First-principles data

* CMo [P-6m2, no. 187], Y diffusing by the vacancy mechanism, replacing molybdenum, with a molybdenum-site vacancy as its partner: optB86b-vdW on r2SCAN geometries (remark: not checked against measurements) solute–vacancy binding enthalpy at 0 K (positive when the pair is bound) 1.23 eV
* low-cristobalite SiO2(101) carrying 4.9 single (Q³) SiOH groups per 100 Å², reaction Ga-O-H* + AlMe3 → Ga-O-AlMe2* + CH4 (next cycle's ligand exchange; following O-H* + GaMe3 → O-GaMe2* + CH4 and then O-GaMe2* + H2O → O-GaMe(OH)* + CH4 and then O-GaMe(OH)* + H2O → O-Ga(OH)2* + CH4; the grafted Ga is bonded to one O and one OH of the surface), cell area 1.63 nm²: transition-state theory on RPBE//r2SCAN+rVV10 (remark: r2SCAN+rVV10 missed its lab check on barriers; the starting surface has a lower form) log10 of the barrier-crossing rate in s⁻¹ per vacant site from the gas phase at 300 °C and 1 Torr -1.1, log10 of the barrier-crossing rate in s⁻¹ per vacant site from the gas phase at 400 °C and 1 Torr -1.0, lg(k/s⁻¹) for passage over the barrier from the adsorbed state at 100 °C 5.5, lg(k/s⁻¹) for passage over the barrier from the adsorbed state at 200 °C 7.1, lg(k/s⁻¹) for passage over the barrier from the adsorbed state at 300 °C 8.1, lg(k/s⁻¹) for passage over the barrier from the adsorbed state at 400 °C 8.8